Calculated properties

BEEF-vdW on rescaled rev-vdW-DF2 geometries run on nickel replacing one silicon atom 0.5 Å beneath the C54-phase TiSi2(131) surface terminated by silicon and titanium, axis convention a < b < c, Ni relaxes away from the substitutional site (remark: the same calculation in rev-vdW-DF2 missed its lab check on pure metals; metastable, as a structure with a displaced host atom lies lower) finished: substitution energy E_sub (Ni from FM bulk Ni, Si to bulk Si) = 0.40 eV, segregation energy ΔE_seg referenced to a like site 4.6 Å beneath the surface (negative values favour this site) = -0.73 eV
BEEF-vdW on rescaled rev-vdW-DF2 geometries run on Mn-doped Ru(10-11) (one substitutional dopant, site 2.3 Å below the surface) (remark: the same calculation in rev-vdW-DF2 missed its lab check on pure metals) finished: ΔE_subst with atomic Mn(g) as source and Ru(s) as sink = -3.42 eV, segregation energy ΔE_seg referenced to a like site 4.4 Å beneath the surface (negative values favour this site) = -0.11 eV